Calculated properties

Task: estimate the LDA on r²SCAN+rVV10 geometries result for the Al(111)/wz-Al0.67Sc0.33N(0001)/Al(111) heterostructure under short-circuit conditions (8 cation planes thick, ordered alloy with zigzag chains of the rarer cation, fcc Al strained to fit the film, abrupt single-domain model, with 2/3 N added for each outermost cation at its top interface, polarized away from the top interface) (remark: not checked against measurements; an electrode reconstructed; an electrode reconstructed in the reference capacitor).
Answer: top-interface CBO shift from the stoichiometric-interface value -0.04 eV

Q: What does PBEsol with a finer k-mesh on r²SCAN+rVV10 geometries give for a shorted metal-ferroelectric-metal structure of Pca2_1 Hf0.5Zr0.5O2(001) with Mo(110) as top and bottom electrodes (8 cation planes thick, ordered alloy, bcc Mo strained to fit the film, abrupt single-domain model, polarization counted from cubic fluorite, polarized from bottom to top, with one O vacancy between cation planes 1 and 2 from the bottom, on a site that is fourfold in the bulk, one per 79 Å², neutral cell) (remark: not checked against measurements; the defect is spread over several sites)?
A: The ΔE_vac (ref. O2, 0 K, uncorrected) is 5.45 eV.

Q: What does r²SCAN+rVV10 give for a CuInP2S6-type monolayer of CuInP2S6 in its polar form (the polar form is taken with its dipole pointing up, in an applied vertical field D/ε0, positive upward, atoms held fixed) (remark: not checked against measurements)?
A: The out-of-plane electronic sheet polarizability divided by ε_0 (slope of the potential step as a function of field) is 5.09 Å.

Q: What does harmonic transition-state theory on optB88-vdW//rev-vdW-DF2 give for SiF2(ads) → SiF(ads) + F(ads) on Si-terminated PtSi(011) (axes b < a < c) (remark: the same calculation in rev-vdW-DF2 missed its lab check on barriers)?
A: The 200 °C forward rate constant, log10(k/s⁻¹) is 4.7, the 300 °C forward rate constant, log10(k/s⁻¹) is 6.0, the 400 °C forward rate constant, log10(k/s⁻¹) is 7.0, the lg(k_rev/s⁻¹) at 300 °C, site-normalised, unit coverages is 4.0 and the log10 of the reaction probability per incident gas molecule at 300 °C is 0.0.

Q: What does r²SCAN give for a Si dangling bond (backed by two Si and one O) with added F near the interface of La-doped HfO2/SiO2 on Si(001) (0.4 Å into the Si from interface 4, the lower (001) face of Si against SiO2) (remark: one site in one model; the site was built around H, so may be tight; a lower structure may be missing; not checked against measurements)?
A: The binding energy Eb referenced to an isolated F atom, positive for a bound state, with the defect charge unchanged at 0 is 6.32 eV, the dissociation energy to release a free F atom with the Fermi level at the VBM of Si (positive if bound) is 6.32 eV, the binding energy relative to an isolated F atom with the Fermi level at Si midgap (positive = bound) is 6.32 eV and the binding energy relative to an isolated F atom with the Fermi level at the Si conduction band minimum (positive = bound) is 6.32 eV.

Q: What does RPBE on rescaled r²SCAN geometries give for an isolated [100] wire in vacuum, 0.95 nm in diameter, of cubic ruthenium aluminide (RuAl) (Pm-3m) (16-atom Al8Ru8 repeat unit) (remark: functionals differ widely on its moments)?
A: The highest atom-resolved magnetic moment is 0.42 Bohr magnetons, the min. on-site moment μ_min (negative if antiparallel to μ_max) is 0.00 Bohr magnetons and the sum of local magnetic moments per 16-atom cell is 1.30 Bohr magnetons.

Task: estimate the r²SCAN result for an O atom (bonded to 2 In and 2 Zn; 2.63 Å from the defect) at an O vacancy holding two H (charge 0; as two H on metals; the missing O was bonded to 2 In, 1 Ga and 1 Zn; nearest metals Ga at 2.0 Å, In at 2.4 Å, Zn at 2.4 Å, In at 2.5 Å and In at 3.2 Å) in amorphous In-Ga-Zn oxide (In:Ga:Zn = 4:1:1) (remark: not checked against measurements; a learned potential made the glass; with the core hole its sign may differ).
Answer: O 1s binding energy shift without final-state effects, relative to the O average in the defect-free film 0.12 eV and initial-state O 1s core-level binding energy shift relative to the same atom in the defect-free structure 0.21 eV

Task: estimate the PBE0-D3(BJ)//ωB97X-D3(BJ) result for the gas-phase dissociative electron attachment e⁻ + VO(OMe)3 → VO(OMe)2 + OCH3⁻ (remark: not checked against measurements).
Answer: thermochemical threshold at 0 K 2.07 eV

Q: What does harmonic transition-state theory on r²SCAN+rVV10//rev-vdW-DF2 give for *AlH3F → *AlH2F + *H over Ru(0001) (remark: the same calculation in rev-vdW-DF2 missed its lab check on barriers)?
A: The 200 °C forward rate constant, log10(k/s⁻¹) is 12.7, the 300 °C forward rate constant, log10(k/s⁻¹) is 12.9, the 400 °C forward rate constant, log10(k/s⁻¹) is 13.0 and the lg(k_rev/s⁻¹) at 300 °C, site-normalised, unit coverages is 13.0.

Q: What does r²SCAN+rVV10 give for Me2S adsorbed on hydroxylated α-Al2O3(0001), with 15.3 bridging OH per nm² (not dissociated, surface concentration 0.73E14 cm-2)?
A: The net Bader charge of the adsorbate is 0.03 e and the vacuum-level change caused by the adsorbate is 0.01 eV.

Q: What does HSE06 give for Mg replacing Si next to a H interstitial in 4H-silicon carbide (4H polytype, charge +1, spin 1, on the quasi-cubic site of Si, about Cs symmetry, nucleus: Si with 4 C at 1.85 to 1.88 Å, 1.85 Å from the atom with the most spin, mean of 2 alike)?
A: The Voronoi spin population of the atom is -0.002 electrons, the s-projected spin magnetization within the atom's PAW sphere is -0.003 electrons, the PAW-sphere p spin population of the atom is -0.006 electrons and the integrated d spin density inside the atomic PAW sphere is 0.007 electrons.

Q: What does PBEsol give for the hcp/bcc Ru(0001)/Mo(001) heterointerface (bottom layer named first, 5:3 surface-cell coincidence, residual strain ≤ 2.6%, close-packed rows at 14° to those of the preceding crystal) (remark: the same calculation in r2SCAN missed its lab check; an idealized interface; a lower structure may exist)?
A: The interfacial work of adhesion, Mo overlayer on Ru is 5.03 J m-2.

Task: estimate the PBEsol on r²SCAN geometries result for dissolved Ti in MoSi2 (I4/mmm) (rich limits set by the pure elements or spontaneous vacancies, ignoring other compounds) (remark: the same calculation in r2SCAN missed its lab check; may not be converged with the cell's size; this route is in doubt).
Answer: equilibrium activation energy for diffusion by the Mo vacancy mechanism, relative to its most stable site (Mo-rich limit) 9.89 eV and activation energy for Mo-vacancy-mediated diffusion at equilibrium under Si-rich conditions, referenced to the most stable site 8.03 eV

Q: What does rev-vdW-DF2 on r²SCAN+rVV10 geometries give for the reaction Si-O + H2O → Si-OH + H-O of one molecule with one Si-O bond in Si27C18O45H54 model of porous organosilicate glass (SiCOH) with two methyls for every three silicon atoms (for one 1.61 Å Si–O bond chosen for its low-energy transition state, attacked Si coordinated by 4 O, leaving O by 2 Si, Si–O–Si angle 133°) (remark: the same calculation in r2SCAN+rVV10 missed its lab check on reaction energies; the glass is a bond-switching model)?
A: The reaction energy ΔE referenced to the isolated molecule and the bare glass, negative if favorable is -0.18 eV.

Task: estimate the r²SCAN result for TiN (Fm-3m) (in shear on (110) along [001], other stresses relaxed) (remark: past the first instability in r2SCAN).
Answer: relative volume change at 31.5% shear strain 0.7 %, relative volume change at 35% shear strain 1.2 %, relative volume change at 38.5% shear strain 2.4 %, relative volume change at 42% shear strain 5.1 % and relative volume change at 45.5% shear strain 7.7 %

Q: What does rev-vdW-DF2 with HSE06 band edges give for Au replacing Ti in rutile titania (atoms exchanged with reservoirs of the pure elements) (remark: not checked against measurements)?
A: The formation energy for EF in the middle of the band gap is 10.42 eV and the stable charge state q at midgap EF is -1 e.

Q: What does r²SCAN+rVV10//rev-vdW-DF2 give for NO adsorbed on Si-terminated NbSi2(10-12) (remark: the same calculation in rev-vdW-DF2 missed its lab check on binding energies; the surface itself rearranges; some starts fell apart, so it may be short-lived)?
A: The harmonic free energy of adsorption at 10 Pa and 200 °C is -1.55 eV, the harmonic free energy of adsorption at 10 Pa and 300 °C is -1.29 eV and the harmonic free energy of adsorption at 10 Pa and 400 °C is -1.03 eV.

Task: estimate the rev-vdW-DF2 result for the reaction CCHCHCC* → CHCC* + CHC* on Mo(110).
Answer: C···C distance in the TS, breaking bond 1.90 Å, TS imaginary mode frequency with a frozen slab (absolute value) 210 cm⁻¹, net Bader charge on the adsorbate in the activated complex -2.72 e and zero-point vibrational energy correction to the forward reaction barrier -0.12 eV

Task: estimate the HSE06 result for a substitutional Au atom next to a H interstitial in diamond cubic silicon (Fd-3m) (charge 0, spin 1, about Cs symmetry, nucleus: Si with 3 Si at 2.33 to 2.35 Å and 1 Au at 2.36 Å, 2.36 Å from the atom with the most spin) (remark: the ground state is unsure; the isotropic part lacks core polarization).
Answer: ²⁹Si principal hyperfine coupling constant (smallest in magnitude) -6.69 MHz, ²⁹Si hyperfine parameter A2 (principal values ordered by magnitude) -6.75 MHz and ²⁹Si principal hyperfine coupling constant of largest magnitude -24.9 MHz

Q: What does scalar-relativistic Hartree-Fock give for a pair of neutral Si and Cl atoms in vacuum (most stable electronic state found, E = 0 for the dissociated atoms) (remark: not checked against measurements)?
A: The interatomic potential energy U(r) at r = 0.4 Å is 1158.0 eV, the interatomic potential energy U(r) at r = 0.45 Å is 841.0 eV, the interatomic potential energy U(r) at r = 0.5 Å is 621.6 eV, the interatomic potential energy U(r) at r = 0.6 Å is 361.8 eV, the interatomic potential energy U(r) at r = 0.7 Å is 227.5 eV and the interatomic potential energy U(r) at r = 0.8 Å is 151.8 eV.

Task: estimate the PBE0-D3(BJ) result for gaseous ZnMe(OSiH3).
Answer: R(Zn-C), central atom-ligand 1.900 Å, R(Zn-O), central atom-ligand 1.759 Å, IAO net atomic charge on the central zinc atom 1.29 e and Bader charge of the central Zn atom 1.01 e

Q: What does transition-state theory on r²SCAN+rVV10 give for the reaction SiH3(NSi2H6) → SiH2(NSi2H6)* + H* at a full inhibitor layer of aniline (bound by aniline → C6H6N* + ½ H2; 2.0 per nm²) on clean W(110) surface (supercell area 1.48 nm², p_gas = 10 Pa) (remark: not checked against measurements; from a constrained structure, not a true saddle; other bonds change too; with estimated vibrations)?
A: The log10 of the net turnover frequency in s⁻¹ at 150 °C, neglecting competing reactions is 4.4, the log10 of the net turnover frequency in s⁻¹ at 250 °C, neglecting competing reactions is 4.3 and the log10 of the net turnover frequency in s⁻¹ at 350 °C, neglecting competing reactions is 4.3.

Task: estimate the PBEsol result for NbNiB (Cmcm) (r2SCAN structure, axes c < a < b).
Answer: ballistic-limit conductance per cross-sectional area, current crossing the (111) plane 0.537 ×10¹⁵ S/m²

Q: What does HISS give for O vacancy with added N near the amorphous HfO2/amorphous In2O3 interface (depth in a-HfO2 = 0.0 Å, relative to interface 1) (remark: one site in one model; a metastable level in HSE06; includes a wider rearrangement of the stack; the same calculation in HSE06 missed its lab check)?
A: The thermodynamic charge-state transition energy (+3/+2) measured from the valence band top of amorphous In2O3 is 2.29 eV and the thermodynamic charge-state transition energy (+2/+1) measured from the valence band top of amorphous In2O3 is 2.37 eV.